DFT results

formula, symmetry, system, method, remark, result
As2OS2, "P1, No. 1", "2D sheet, 2-layer", rVV10, -, average electron effective mass 1.49 mₑ
Tl2CdGeS4, "I-42m, No. 121", -, PBEsol, -, lowest Γ-point phonon frequency excluding acoustic modes (imaginary reported as negative) 24.05 1/cm
Sn2S3, -, "neutral Sn-on-S antisite (SnS) (3-fold site) in a sheet, supercell of 30 atoms, under sulfur-rich conditions", PBEsol, -, defect formation energy 2.9 eV
rock-salt InTe, -, "W atom occupying an In lattice site (WIn), 1-in-16 replacement", r2SCAN+SOC, -, ΔE_sub 2.4 eV
SnTeS4, "C2/m, No. 12", "2D sheet, 1-layer", r2SCAN+D3(BJ)-ATM+SOC, -, EA 5.1 eV
Ti4IrCo, "P4/mmm, No. 123", "(101) face, film thickness 11.5 Å", GAM, doubtful: it includes the strain energy of another functional's geometry, surface energy per unit area 2.9 J m⁻²
ZrNiCu4, F-43m, -, HSE06, -, density of states N(E) averaged over approximately EF ± 0.4 eV 0.341 states/eV per atom; Hill-averaged shear modulus GH 47.56 GPa; E_Hill 128.8 GPa; elastic stiffness coefficient c11 225.2 GPa; elastic stiffness coefficient c12 107.8 GPa; elastic stiffness coefficient c44 41.30 GPa
Sb2SeTe2, "P-1, No. 2", -, PBEsol+D3(BJ), doubtful: it includes the strain energy of another functional's geometry, ΔHf -0.1 eV/atom
CaLaCuGa, -, "slab cut parallel to the (110) plane, thickness ≈ 10 Å, Sr substituted for the outermost Ca", PBEsol, -, work function 2.8 eV
CoTi2S4, C2/m, "(001) surface, 15.3 Å film", HSE06, doubtful: it includes the strain energy of another functional's geometry, surface energy per unit area 1.6 J m⁻²
ZrF4, Ccce, "sheet, 2 layers", AM05, -, VBM depth below vacuum 9.7 eV
Zr2Rh2In, "P4/mbm, No. 127", -, HSE12, -, density of states N(E) averaged over approximately EF ± 0.4 eV 0.456 states/eV per atom
Rh2ZnB, P21/m, "neutral B vacancy, 32-atom cell, from the pure elements", SOGGA11, doubtful: it includes the strain energy of another functional's geometry, defect formation energy 1.6 eV
ordered Sn0.5Si3.5C, "Cm, No. 8", "neutral missing Si atom (VSi) (site 7 of 7), supercell size: 30 atoms, reference: pure elements", optB88-vdW, doubtful: it includes the strain energy of another functional's geometry, defect formation energy 2.1 eV
Ag6GeSO8, "I41/amd, No. 141", "W atom occupying an Ag lattice site (WAg) (5-fold site), 1-in-12 replacement", EV93, "doubtful: the moment doesn't fit the electron count, so bands are partly filled on this k-mesh", total magnetic moment per cell 1.151 μB; largest atomic spin magnetic moment 0.687 μB
SrNi2Ga2, Fddd, "(010) surface, 7.8 Å film", r2SCAN, -, mean nearest-neighbor separation 2.490 angstrom; vertical distance between the film's topmost and bottommost nuclei 6.256 angstrom; minimum nearest-neighbour distance 2.307 angstrom
LaOsGe3, "I4mm, No. 107", "Sn atom occupying a Ge lattice site (SnGe) (6-fold site), doped with 16.7% tin", optB86b-vdW, -, density of states N(E) averaged over approximately EF ± 0.4 eV 0.394 states/eV per atom
WMoSeTe3, -, "neutral Te vacancy (site 1 of 3) in a sheet, 36-atom cell", HISS, doubtful, EA 4.1 eV
MnGa4, Im-3m, "Pt substituting for Mn, 1 in 8", r2SCAN, -, density of states N(E) averaged over approximately EF ± 0.4 eV 0.343 states/eV per atom; spin polarisation near the Fermi level 20.30 %; largest atomic spin magnetic moment 2.197 μB
V2MoIr, "Fm-3m, No. 225", "Pt atom occupying an Ir lattice site (Pt_Ir), 1-in-8 replacement", PBEsol, -, ΔE_sub 0.3 eV
ordered AlP0.5Sb0.5, "I-42d, No. 122", "(110) face, film thickness 10.3 Å", LDA, -, VBM depth below vacuum 5.4 eV
Yb2Au2Pb, P4/mbm, "Sn substituting for Pb, 1 in 6", PBEsol, "doubtful: the average over energy may be far from the value at the Fermi level itself, and can even change the other way", density of states N(E) averaged over approximately EF ± 0.4 eV 4.656 states/eV per atom
TiPtSe3Te, "P3m1, No. 156", -, r2SCAN-L, -, density of states N(E) averaged over approximately EF ± 0.4 eV 0.454 states/eV per atom
Zr3Ti2Zn, -, "(110) film, about 9 Å thick, with Hf for the outermost Ti", HSE12s, -, total magnetic moment per atom 0.2 Bohr magnetons per atom